First-principles data

InGaZnO4 (amorphous, 6.9 surface OH per nm²), surface Zn atom (bonded to 3 O, and to Cl of the adsorbate; 0.8 Å below the adsorbate-free surface's top heavy atom) beside intact adsorbed AlMe2Cl, θ = 0.86 nm⁻²; PBEsol ΔSCF on r²SCAN+rVV10 geometries (remark: its lab check passed, but had no case like this; one small patch, and a learned potential made the glass; the surface is metastable, as it has a lower form; a bond of the surface opens); XPS chemical shift of Zn 2p3/2 from the substrate component 0.66 eV